La₄AlTe₃ in I4/mmm, No. 139 by DFT-r2SCAN => shear modulus 28 GPa, E 72 GPa
Gd7Cu16MgO32 in P1 by r2SCAN+U => shear modulus 65 GPa, E 172 GPa
Ti₃W₂PtB₈ in Pmmm, No. 47 by DFT-r2SCAN => shear modulus 173 GPa, E 433 GPa
Ba2Si3O8 in P21/c by DFT-r2SCAN => shear modulus 32 GPa, E 81 GPa
Ba₁₆Hf₁₅TeO₄₈ in R3m, No. 160 by DFT-r2SCAN => shear modulus 101 GPa, E 252 GPa
Fe₂VAl in P3̄m1, No. 164 by DFT-r2SCAN => shear modulus 161 GPa, E 394 GPa
Ca3PbSnAs2Se2 in P-3m1 by r2SCAN+rVV10 => shear modulus 32 GPa, E 77 GPa
Sr₄PdSe₃ in P6̄m2, No. 187 by r2SCAN+rVV10 => shear modulus 26 GPa, E 64 GPa
KSnP in P6₃mc, No. 186 by DFT-r2SCAN => shear modulus 17 GPa, E 43 GPa
Hf₈N₅ in P4̄m2, No. 115 by DFT-r2SCAN => shear modulus 92 GPa, E 242 GPa
AcSCl in Pnma by r2SCAN+rVV10 => shear modulus 23 GPa, E 62 GPa
Rb₂Ba₃Ag₁₈ in R3̄m, No. 166 by r2SCAN+rVV10 => shear modulus 13 GPa, E 36 GPa
ScTiN₂ in P6₃/mmc, No. 194 by DFT-r2SCAN => shear modulus 159 GPa, E 392 GPa
WB4 in R-3m by r2SCAN+rVV10 => shear modulus 220 GPa, E 533 GPa
Hf₃C₂As₂ in R3̄m, No. 166 by DFT-PBEsol => shear modulus 121 GPa, E 293 GPa
Sc5Hf4N6 in R-3m by DFT-r2SCAN => shear modulus 126 GPa, E 307 GPa
Sr₃CaBi₁₂ in P4/mmm, No. 123 by r2SCAN+rVV10 => shear modulus 12 GPa, E 34 GPa
NbMo₂C₂O₂ in P3̄m1, No. 164 by DFT-r2SCAN => shear modulus 50 GPa, E 128 GPa
Ni₈Cu₃In₄Sn₄ in Amm2, No. 38 by DFT-r2SCAN => shear modulus 50 GPa, E 132 GPa
LiTaTe2 in P63/mmc by r2SCAN+rVV10 => shear modulus 39 GPa, E 95 GPa
Fe₂Ge in P3̄m1, No. 164 by DFT-r2SCAN => shear modulus 51 GPa, E 135 GPa
RbReF₆ in R3̄, No. 148 by DFT-r2SCAN => shear modulus 9 GPa, E 23 GPa
Ni₂Pt in P2/m, No. 10 by DFT-r2SCAN => shear modulus 95 GPa, E 248 GPa
ZnRe₂N₄ in Pnnm, No. 58 by DFT-r2SCAN => shear modulus 86 GPa, E 222 GPa
HfTiC in F4̄3m, No. 216 by DFT-r2SCAN => shear modulus 82 GPa, E 206 GPa
AcRhSi₃ in C2/m, No. 12 by DFT-r2SCAN => shear modulus 54 GPa, E 140 GPa
LiSrBiMoO₆ in P2₁, No. 4 by DFT-r2SCAN => shear modulus 32 GPa, E 81 GPa
KBa7Hf4Ta4O24 in P-43m by DFT-r2SCAN => shear modulus 103 GPa, E 260 GPa
BeAlF₅ in P4/n, No. 85 by DFT-r2SCAN => shear modulus 64 GPa, E 143 GPa
SrGeN2 in P212121 by DFT-PBEsol => shear modulus 58 GPa, E 150 GPa
Ag₂BeSiSe₄ in Pc, No. 7 by r2SCAN+rVV10 => shear modulus 20 GPa, E 54 GPa
half-Heusler TaIrSn by DFT-r2SCAN => shear modulus 84 GPa, E 220 GPa